Calculated properties

Formula, Symmetry, System, Method, Remark, Result
wurtzite CoO(0001) with 5.7 bridging OH per nm² (a model of cobalt's native oxide), -, "bis(ethylcyclopentadienyl)ruthenium adsorbed on a full inhibitor layer of acetylacetone (enol) (bound by Hacac + OH* → C5H7O2* + H2O; 2.8 per nm²), less one molecule per cell,, 1.40 nm² cell", optB88-vdW//r2SCAN+rVV10, not checked against measurements; this method nearly closes the oxide's gap, E_ads of the molecule (negative = bound) -1.02 eV
the gas-phase dissociative ionization e⁻ + CHF3 → CF3⁺ + H + 2 e⁻, -, -, B2GP-PLYP-D3(BJ)//ωB97X-D3(BJ), this method's mean absolute error is over its lab check's limit, thermodynamic threshold (T = 0 K) 13.49 eV
gallium nitride, -, "aluminum interstitial, lowest-energy state along the hop path", HSE06, not checked against measurements, "P_min (q = +3, EF at VBM), lowest principal value of the elastic dipole tensor Pij (P > 0 for expansion) 9.0 eV; P2 (principal elastic dipole components ordered P1 ≤ P2 ≤ P3, positive = expansive), q = +3, EF = E_VBM 18.2 eV; largest principal value of the elastic dipole tensor in charge state +3 with the Fermi level at the VBM (positive for lattice expansion) 18.2 eV"
gaseous IrCp(PMe3), -, name: (cyclopentadienyl)(trimethylphosphine)iridium, PBE0-D3(BJ)//ωB97X-D3(BJ), not checked against measurements, vertical ionization energy 5.96 eV; adiabatic ionization potential 5.72 eV; electron affinity (vertical) 0.33 eV; adiabatic electron affinity 0.65 eV; VDE (anion) 0.86 eV
amorphous In-Ga-Zn-O (In:Ga:Zn = 2:1:2), -, "Zn atom (bonded to 4 O; to 5 O without the defect; 3.93 Å from the defect) at an O vacancy (charge 0; the missing O was bonded to 1 In and 2 Ga; nearest metals Ga at 1.6 Å, Ga at 1.6 Å, In at 2.7 Å, Ga at 3.2 Å and Zn at 3.3 Å)", r2SCAN, such values missed their lab check; a learned potential made the glass, C_Q(⁶⁷Zn) -15.5 MHz; quadrupole asymmetry parameter η 0.20
"amorphous WO3 surface bearing 4.1 OH groups per square nanometer, a model of the native oxide on W metal", -, "reaction O-H* + MoO2(acac)2 → O-MoO(OH)(acac)2* (MoO2(acac)2 = bis(acetylacetonato)dioxomolybdenum), 1.46 nm² of surface per supercell", r2SCAN+rVV10, one patch of a glass that a learned potential made, dTS(H–O) of the bond formed in the reaction 1.01 Å; dTS(Mo–O) of the bond formed in the reaction 2.62 Å; dTS(O–H) of the bond cleaved in the reaction 1.58 Å; minimum possible magnitude of the transition state's imaginary frequency 63 1/cm
amorphous InGaZnO4, -, "Ga atom (bonded to 4 O; 3.72 Å from the defect) at an O vacancy (charge 0; the missing O was bonded to 2 In and 1 Ga; nearest metals In at 1.4 Å, Ga at 1.7 Å, In at 2.2 Å, Ga at 3.7 Å and Ga at 3.7 Å)", HSE06 on r2SCAN geometries, such values missed their lab check; a learned potential made the glass, C_Q(⁷¹Ga) 9.9 MHz
beta-silicon nitride, -, "gold-for-silicon substitution, charge +1, spin 1, about C1 symmetry, nucleus: Si with 4 N at 1.70 to 1.77 Å, 1.77 Å from the atom with the most spin", HSE06, the isotropic part lacks core polarization, A_iso(²⁹Si) 8.96 MHz; A_dip(²⁹Si) (A∥ = A_iso + 2A_dip) -0.28 MHz
clean Si-Co-Si trilayer-terminated CoSi2(111), -, "surface Co atom (bonded to H and 7 Si; 0.5 Å below the adsorbate-free surface's top heavy atom) beside reacted SiHMe3 (split into C3H9Si (on Co) and H (on Co and Si)), θ = 0.91 nm⁻²", r2SCAN ΔSCF on r2SCAN+rVV10 geometries, "its lab check passed, but had no case like this; other products may be lower", cobalt 2p3/2 core-electron binding energy shift (ΔCEBE) from the same level in the substrate -0.10 eV; initial-state contribution to the substrate-referenced cobalt 2p3/2 binding-energy shift 0.05 eV; final-state component of the Co 2p3/2 CLS (referenced to the substrate line) -0.15 eV
single La interstitial in H-free a-SiOC containing 9% C, -, "ensemble mean over amorphous models, lowest-energy site in each", r2SCAN, not checked against measurements; the glass is a bond-switching model, (+/0) thermodynamic transition level above the valence band edge 4.01 eV
isolated neutral O–Ne atom pair, -, "lowest potential curve found, separated-atom asymptote set to zero", scalar-relativistic PBE0, not checked against measurements, pair interaction energy at an interatomic distance of 2.2 Å 0.135 eV; pair interaction energy at an interatomic distance of 2.4 Å 0.048 eV; pair interaction energy at an interatomic distance of 2.6 Å 0.014 eV
gaseous YF2, -, name: yttrium difluoride, binary-encounter-Bethe (BEB) theory on Hartree-Fock orbitals with an ωB97M-V threshold, not checked against measurements; Hartree-Fock's electronic state may differ from DFT's, total electron-impact ionization cross section at 50 eV 5.64 Å²; total electron-impact ionization cross section at 70 eV 6.07 Å²; total electron-impact ionization cross section at 100 eV 6.11 Å²; total electron-impact ionization cross section at 200 eV 5.22 Å²; total electron-impact ionization cross section at 500 eV 3.30 Å²; total electron-impact ionization cross section at 1000 eV 2.07 Å²
amorphous In-Ga-Zn-O (In:Ga:Zn = 1:2:1), -, "Ga atom (bonded to 5 O at 1.90 to 1.95 Å), defect-free quenched configuration #3", r2SCAN with semicore states, such values missed their lab check; a learned potential made the glass, C_Q(⁷¹Ga) 24.6 MHz
amorphous In-Ga-Zn-O (In:Ga:Zn = 1:1:4), -, "Zn atom (bonded to 4 O; 3.69 Å from the defect) at interstitial H (charge -1; as a hydroxyl; nearest metals Zn at 2.3 Å, In at 2.6 Å, Ga at 2.7 Å, In at 2.8 Å and Ga at 2.8 Å)", r2SCAN, "not checked against measurements; a learned potential made the glass; it may ionize in a larger cell; metals trap two of the electrons, and in HSE06 such forms are almost never as stable as charge +1; without the cell's charged background, about 0.2 eV higher per unit of positive charge; with the core hole its sign may differ", Zn 1s XPS binding energy shift (initial-state approximation) referenced to the mean of all Zn sites in the defect-free film 0.10 eV; initial-state ΔBE(Zn 1s) vs. the same atom without the defect 0.07 eV
polar orthorhombic (Pca21) Hf0.5Zr0.5O2 with Mg on 6.25% of the cation sites and compensating vacancies on 3.12% of the O sites, -, "stress-free, one quasi-random Hf15Zr15Mg2O62 cell, single domain, axis 1 the long one and 3 along the polarization as counted from fluorite", LDA, not checked against measurements, elastic stiffness C44 73 GPa; elastic stiffness C55 80 GPa; elastic stiffness C66 105 GPa
monoclinic HfO2, P21/c, "F on O's site next to a vacancy of O, in its lowest form at each charge", HSE06, the pair may not be bound; the supercell may bias an open shell's anisotropy; not checked against measurements, "(+3/+2) charge transition level above the VBM at -1.5% hydrostatic volume change 3.450 eV; (+3/+2) charge transition level above the VBM at +1.5% hydrostatic volume change 3.547 eV; thermodynamic transition level ε(+3/+2) relative to the valence band maximum under -2% biaxial strain in the (001) plane 3.501 eV; thermodynamic transition level ε(+3/+2) relative to the valence band maximum under +2% biaxial strain in the (001) plane 3.564 eV; defect level E(+3/+2) − Ev, uniaxially stressed along [100] to -1% strain 3.502 eV; defect level E(+3/+2) − Ev, uniaxially stressed along [100] to +1% strain 3.485 eV"